First-principles data

1. ordered Hg0.2Zn0.8Te [R3m], +3% uniaxial deformation along [1-100]: GGA-PBEsol cell volume per atom 29.5 Å^3/atom